r2SCAN meta-GGA run on amorphous In-Zn oxide (In:Zn = 1:3), Zn atom (bonded to 5 O; to 4 O without the defect; 3.03 Å from the defect) at interstitial H (charge -1; as H on metal; nearest metals Zn at 1.6 Å, Zn at 1.9 Å, In at 2.9 Å, Zn at 3.0 Å and Zn at 3.0 Å) (remark: not checked against measurements; a learned potential made the glass; usually not the lowest form at this charge; without the cell's charged background, about 0.2 eV higher per unit of positive charge; with the core hole its sign may differ) finished: initial-state Zn 1s binding-energy shift (relative to its element's mean in the defect-free film) = -0.32 eV, initial-state Zn 1s binding-energy shift (relative to the same atom without the defect) = -0.39 eV
r2SCAN meta-GGA run on non-crystalline InGaZnO₄ formed by cooling at 270 kelvin per picosecond, Zn atom (bonded to 5 O; 2.81 Å from the defect) at interstitial H (charge +1; as a hydroxyl; nearest metals Zn at 2.4 Å, Zn at 2.5 Å, Ga at 2.6 Å, In at 2.8 Å and Zn at 2.8 Å) (remark: not checked against measurements; a learned potential made the glass; includes a lasting rearrangement of the glass; without the cell's charged background, about 0.2 eV higher per unit of positive charge; with the core hole its sign may differ) finished: initial-state Zn 1s binding-energy shift (relative to its element's mean in the defect-free film) = -0.10 eV, initial-state Zn 1s binding-energy shift (relative to the same atom without the defect) = -0.13 eV
r2SCAN meta-GGA run on amorphous In-Zn oxide (In:Zn = 1:5), Zn atom (bonded to 4 O; 3.99 Å from the defect) (the higher in shift of 2 such) at interstitial H (charge -1; as H on metal; nearest metals Zn at 1.6 Å, Zn at 1.7 Å, Zn at 2.7 Å, Zn at 2.7 Å and Zn at 2.8 Å) (remark: not checked against measurements; a learned potential made the glass; usually not the lowest form at this charge; without the cell's charged background, about 0.2 eV higher per unit of positive charge; with the core hole its sign may differ) finished: initial-state Zn 1s binding-energy shift (relative to its element's mean in the defect-free film) = 0.21 eV, initial-state Zn 1s binding-energy shift (relative to the same atom without the defect) = 0.06 eV
r2SCAN meta-GGA run on amorphous oxide with a metal composition of In:Ga:Zn = 1:1:2, Zn atom (bonded to 3 O; to 4 O without the defect; 3.23 Å from the defect) at an O vacancy (charge 0; the missing O was bonded to 1 In, 1 Ga and 2 Zn; nearest metals Zn at 1.6 Å, In at 1.9 Å, Zn at 2.3 Å, Ga at 2.5 Å and Zn at 3.2 Å) (remark: not checked against measurements; a learned potential made the glass; it may ionize in a larger cell; includes a lasting rearrangement of the glass; with the core hole its sign may differ) finished: initial-state Zn 1s binding-energy shift (relative to its element's mean in the defect-free film) = 0.83 eV, initial-state Zn 1s binding-energy shift (relative to the same atom without the defect) = 0.67 eV
r2SCAN meta-GGA run on amorphous oxide with a metal composition of In:Ga:Zn = 2:1:3, Zn atom (bonded to 4 O; to 5 O without the defect; 2.26 Å from the defect) at an O vacancy holding two H (charge +2; as one H on metal and a hydroxyl; the missing O was bonded to 1 In and 2 Zn; nearest metals Zn at 1.9 Å, In at 2.2 Å, Zn at 2.4 Å, In at 3.1 Å and Zn at 3.6 Å) (remark: not checked against measurements; a learned potential made the glass; without the cell's charged background, about 0.2 eV higher per unit of positive charge; with the core hole its sign may differ) finished: initial-state Zn 1s binding-energy shift (relative to its element's mean in the defect-free film) = 0.09 eV, initial-state Zn 1s binding-energy shift (relative to the same atom without the defect) = 0.86 eV
r2SCAN meta-GGA run on amorphous oxide with a metal composition of In:Ga:Zn = 5:1:6, Zn atom (bonded to 4 O; 3.71 Å from the defect) at an O vacancy (charge +2; the missing O was bonded to 2 In and 2 Zn; nearest metals In at 2.5 Å, Zn at 2.6 Å, Zn at 2.6 Å, Zn at 2.6 Å and In at 2.7 Å) (remark: not checked against measurements; a learned potential made the glass; without the cell's charged background, about 0.2 eV higher per unit of positive charge; with the core hole its sign may differ) finished: initial-state Zn 1s binding-energy shift (relative to its element's mean in the defect-free film) = 0.35 eV, initial-state Zn 1s binding-energy shift (relative to the same atom without the defect) = 0.14 eV
r2SCAN meta-GGA run on amorphous In-Ga-Zn oxide (In:Ga:Zn = 4:2:3), Zn atom (neighbours O at 1.94, 1.96, 1.97 and 1.99 Å; nearest metal In at 3.07 Å; 2.01 Å from the defect) at an O vacancy (charge +2; the missing O was bonded to 1 Ga and 2 Zn; nearest metals Zn at 2.0 Å, Ga at 2.1 Å, Zn at 2.3 Å, In at 3.5 Å and Ga at 3.6 Å) (remark: not checked against measurements; a learned potential made the glass; without the cell's charged background, about 0.2 eV higher per unit of positive charge; with the core hole its sign may differ) finished: initial-state Zn 1s binding-energy shift (relative to its element's mean in the defect-free film) = 0.18 eV, initial-state Zn 1s binding-energy shift (relative to the same atom without the defect) = 1.04 eV
r2SCAN meta-GGA run on amorphous In-Ga-Zn oxide (In:Ga:Zn = 1:3:2), Zn atom (bonded to 4 O; 2.46 Å from the defect) at interstitial H (charge +1; as a hydroxyl; nearest metals Zn at 2.5 Å, In at 2.5 Å, Ga at 2.5 Å, Zn at 2.6 Å and In at 2.7 Å) (remark: not checked against measurements; a learned potential made the glass; without the cell's charged background, about 0.2 eV higher per unit of positive charge; with the core hole its sign may differ) finished: initial-state Zn 1s binding-energy shift (relative to its element's mean in the defect-free film) = 0.60 eV, initial-state Zn 1s binding-energy shift (relative to the same atom without the defect) = 0.08 eV
r2SCAN meta-GGA run on amorphous oxide with a metal composition of In:Ga:Zn = 1:3:6, Zn atom (bonded to 4 O; 3.25 Å from the defect) at an O vacancy holding one H (charge +1; as H on metal; the missing O was bonded to 2 In, 1 Ga and 1 Zn; nearest metals In at 1.8 Å, Zn at 2.2 Å, Ga at 2.2 Å, In at 2.5 Å and Zn at 3.4 Å) (remark: not checked against measurements; a learned potential made the glass; includes a lasting rearrangement of the glass; without the cell's charged background, about 0.2 eV higher per unit of positive charge; with the core hole its sign may differ) finished: initial-state Zn 1s binding-energy shift (relative to its element's mean in the defect-free film) = -0.04 eV, initial-state Zn 1s binding-energy shift (relative to the same atom without the defect) = 0.02 eV
r2SCAN meta-GGA run on amorphous oxide with a metal composition of In:Ga:Zn = 1:1:4, Zn atom (bonded to 4 O; 3.12 Å from the defect) at an O vacancy (charge 0; the missing O was bonded to 1 In, 1 Ga and 1 Zn; nearest metals In at 1.1 Å, Zn at 1.8 Å, Ga at 2.9 Å, Zn at 3.1 Å and Zn at 3.3 Å) (remark: not checked against measurements; a learned potential made the glass; with the core hole its sign may differ) finished: initial-state Zn 1s binding-energy shift (relative to its element's mean in the defect-free film) = 0.00 eV, initial-state Zn 1s binding-energy shift (relative to the same atom without the defect) = -0.08 eV
r2SCAN meta-GGA run on amorphous oxide with a metal composition of In:Ga:Zn = 2:1:1, Zn atom (bonded to 4 O; 2.55 Å from the defect) at interstitial H (charge +1; as a hydroxyl; nearest metals Zn at 2.5 Å, In at 2.7 Å, In at 2.8 Å, In at 3.2 Å and In at 3.2 Å) (remark: not checked against measurements; a learned potential made the glass; without the cell's charged background, about 0.2 eV higher per unit of positive charge; with the core hole its sign may differ) finished: initial-state Zn 1s binding-energy shift (relative to its element's mean in the defect-free film) = 0.10 eV, initial-state Zn 1s binding-energy shift (relative to the same atom without the defect) = 0.10 eV
r2SCAN meta-GGA run on amorphous indium zinc oxide with an atomic In:Zn ratio of 1:1, Zn atom (bonded to 5 O; 3.56 Å from the defect) at an O vacancy holding one H (charge +1; as H on metal; the missing O was bonded to 3 In and 1 Zn; nearest metals In at 2.0 Å, In at 2.3 Å, In at 2.5 Å, Zn at 2.6 Å and Zn at 2.6 Å) (remark: not checked against measurements; a learned potential made the glass; without the cell's charged background, about 0.2 eV higher per unit of positive charge; with the core hole its sign may differ) finished: initial-state Zn 1s binding-energy shift (relative to its element's mean in the defect-free film) = -0.16 eV, initial-state Zn 1s binding-energy shift (relative to the same atom without the defect) = 0.10 eV
r2SCAN meta-GGA run on amorphous oxide with a metal composition of In:Ga:Zn = 3:1:1, Zn atom (bonded to 4 O; 3.14 Å from the defect) at interstitial H (charge -1; as a hydroxyl; nearest metals In at 2.7 Å, In at 2.8 Å, In at 2.9 Å, Ga at 2.9 Å and Zn at 3.1 Å) (remark: not checked against measurements; a learned potential made the glass; it may ionize in a larger cell; metals trap two of the electrons, and in HSE06 such forms are almost never as stable as charge +1; includes a lasting rearrangement of the glass; without the cell's charged background, about 0.2 eV higher per unit of positive charge; with the core hole its sign may differ) finished: initial-state Zn 1s binding-energy shift (relative to its element's mean in the defect-free film) = 0.00 eV, initial-state Zn 1s binding-energy shift (relative to the same atom without the defect) = -0.04 eV
r2SCAN meta-GGA run on amorphous oxide with a metal composition of In:Ga:Zn = 3:1:2, Zn atom (bonded to 4 O; 3.66 Å from the defect) at an O vacancy holding one H (charge +1; as H on metal; the missing O was bonded to 1 In, 1 Ga and 2 Zn; nearest metals Ga at 1.7 Å, In at 2.2 Å, Zn at 2.9 Å, Zn at 3.0 Å and Zn at 3.0 Å) (remark: not checked against measurements; a learned potential made the glass; includes a lasting rearrangement of the glass; without the cell's charged background, about 0.2 eV higher per unit of positive charge; with the core hole its sign may differ) finished: initial-state Zn 1s binding-energy shift (relative to its element's mean in the defect-free film) = 0.28 eV, initial-state Zn 1s binding-energy shift (relative to the same atom without the defect) = 0.20 eV
r2SCAN meta-GGA run on amorphous oxide with a metal composition of In:Ga:Zn = 2:1:2, Zn atom (bonded to 4 O; 2.49 Å from the defect) at an O vacancy holding two H (charge 0; as two H on metals; the missing O was bonded to 3 In and 1 Ga; nearest metals Ga at 1.9 Å, In at 2.3 Å, In at 2.6 Å, In at 2.6 Å and Ga at 3.3 Å) (remark: not checked against measurements; a learned potential made the glass; with the core hole its sign may differ) finished: initial-state Zn 1s binding-energy shift (relative to its element's mean in the defect-free film) = 0.17 eV, initial-state Zn 1s binding-energy shift (relative to the same atom without the defect) = 0.06 eV
r2SCAN meta-GGA run on amorphous indium zinc oxide with an atomic In:Zn ratio of 1:2, Zn atom (bonded to 4 O and 1 H; to 4 O without the defect; 1.77 Å from the defect) at interstitial H (charge -1; as H on metal; nearest metals Zn at 1.7 Å, Zn at 1.7 Å, Zn at 1.8 Å, Zn at 2.8 Å and In at 3.2 Å) (remark: not checked against measurements; a learned potential made the glass; it may ionize in a larger cell; usually not the lowest form at this charge; without the cell's charged background, about 0.2 eV higher per unit of positive charge; with the core hole its sign may differ) finished: initial-state Zn 1s binding-energy shift (relative to its element's mean in the defect-free film) = -0.06 eV, initial-state Zn 1s binding-energy shift (relative to the same atom without the defect) = -0.23 eV
r2SCAN meta-GGA run on amorphous gallium zinc oxide with an atomic Ga:Zn ratio of 2:1, Zn atom (bonded to 3 O; 3.57 Å from the defect) at interstitial H (charge +1; as a hydroxyl; nearest metals Ga at 2.4 Å, Ga at 2.5 Å, Zn at 2.8 Å, Zn at 2.9 Å and Zn at 3.3 Å) (remark: not checked against measurements; a learned potential made the glass; includes a lasting rearrangement of the glass; without the cell's charged background, about 0.2 eV higher per unit of positive charge; with the core hole its sign may differ) finished: initial-state Zn 1s binding-energy shift (relative to its element's mean in the defect-free film) = 0.57 eV, initial-state Zn 1s binding-energy shift (relative to the same atom without the defect) = 0.01 eV
r2SCAN meta-GGA run on amorphous In-Zn oxide (In:Zn = 2:1), Zn atom (bonded to 5 O; 3.29 Å from the defect) at an O vacancy holding one H (charge +1; as H on metal; the missing O was bonded to 2 In and 2 Zn; nearest metals In at 2.1 Å, Zn at 2.2 Å, Zn at 2.6 Å, In at 2.6 Å and Zn at 3.3 Å) (remark: not checked against measurements; a learned potential made the glass; without the cell's charged background, about 0.2 eV higher per unit of positive charge; with the core hole its sign may differ) finished: initial-state Zn 1s binding-energy shift (relative to its element's mean in the defect-free film) = -0.41 eV, initial-state Zn 1s binding-energy shift (relative to the same atom without the defect) = 0.06 eV
r2SCAN meta-GGA run on amorphous oxide with a metal composition of In:Ga:Zn = 5:1:3, Zn atom (bonded to 5 O; 3.88 Å from the defect) at interstitial H (charge +1; as a hydroxyl; nearest metals Zn at 2.3 Å, Zn at 2.6 Å, In at 2.6 Å, In at 2.6 Å and Ga at 2.8 Å) (remark: not checked against measurements; a learned potential made the glass; without the cell's charged background, about 0.2 eV higher per unit of positive charge; with the core hole its sign may differ) finished: initial-state Zn 1s binding-energy shift (relative to its element's mean in the defect-free film) = -0.05 eV, initial-state Zn 1s binding-energy shift (relative to the same atom without the defect) = 0.06 eV